Calculated properties

harmonic transition-state theory on r2SCAN+rVV10//rev-vdW-DF2 gives the reaction CHCHCHCO* + O* → CCHCHCO* + OH* on Ru(0001) (remark: the same calculation in rev-vdW-DF2 missed its lab check on barriers) a log10 of the forward rate constant in s⁻¹ (200 °C, per site at unit coverages) of -2.6, a log10 of the forward rate constant in s⁻¹ (300 °C, per site at unit coverages) of 0.2, a log10 of the forward rate constant in s⁻¹ (400 °C, per site at unit coverages) of 2.2 and a log10 of the backward rate constant in s⁻¹ (300 °C, per site at unit coverages) of 3.2.
harmonic transition-state theory on RPBE//rev-vdW-DF2 gives the H-transfer step from adsorbed BHI to the Mo(321) surface, BHI* → BI* + H* (remark: a lower path, on which other bonds change too, may exist; further bonds break past the saddle) a log10 of the forward rate constant in s⁻¹ (200 °C) of 7.0, a log10 of the forward rate constant in s⁻¹ (300 °C) of 8.1, a log10 of the forward rate constant in s⁻¹ (400 °C) of 8.9 and a log10 of the backward rate constant in s⁻¹ (300 °C, per site at unit coverages) of 5.0.
harmonic transition-state theory on rev-vdW-DF2 gives the reaction Mo(NH)(CO)2* → MoN(CO)2* + H* on Mo/N-terminated β-Mo2N(001) (remark: this method missed its lab check on barriers) a log10 of the forward rate constant in s⁻¹ (200 °C) of 4.8, a log10 of the forward rate constant in s⁻¹ (300 °C) of 6.3, a log10 of the forward rate constant in s⁻¹ (400 °C) of 7.3 and a log10 of the backward rate constant in s⁻¹ (300 °C, per site at unit coverages) of 5.0.
harmonic transition-state theory on rev-vdW-DF2 gives the reaction NH2NH* → NHNH* + H* on Rh(111) (remark: this method missed its lab check on barriers) a log10 of the forward rate constant in s⁻¹ (200 °C) of 4.4, a log10 of the forward rate constant in s⁻¹ (300 °C) of 6.0, a log10 of the forward rate constant in s⁻¹ (400 °C) of 7.1 and a log10 of the backward rate constant in s⁻¹ (300 °C, per site at unit coverages) of 6.2.